First-principles data

r2SCAN+rVV10 run on molybdenum(110) on yttrium orthosilicate (111̄) finished: smallest cross-interface atomic separation = 2.08 Å, interface dipole potential step ΔV = 2.29 eV
r2SCAN+rVV10 run on neodymium monosulfide (100) on SmSF(001) finished: smallest cross-interface atomic separation = 3.01 Å, interface dipole potential step ΔV = -1.96 eV
r2SCAN+rVV10 run on Pm-3m TiRu(110) on F-43m InP(110) finished: smallest cross-interface atomic separation = 2.49 Å, interface dipole potential step ΔV = 0.576 eV
r2SCAN+rVV10 run on zirconium(0001) on potassium azide (101), lattice match 2 finished: smallest cross-interface atomic separation = 2.01 Å, interface dipole potential step ΔV = 2.42 eV
r2SCAN+rVV10 run on tetrairon nitride (110) on cadmium telluride (110) finished: smallest cross-interface atomic separation = 2.58 Å, interface dipole potential step ΔV = -0.333 eV
r2SCAN+rVV10 run on TaMoN(001) on barium telluride (100) finished: smallest cross-interface atomic separation = 2.99 Å, interface dipole potential step ΔV = 0.117 eV
r2SCAN+rVV10 run on Fm-3m HfN(100) on P21/m ZrSe3(001) finished: smallest cross-interface atomic separation = 2.75 Å, interface dipole potential step ΔV = -2.67 eV
r2SCAN+rVV10 run on P63/mmc WS2(0001) on 4H SiC(0001)A finished: smallest cross-interface atomic separation = 2.40 Å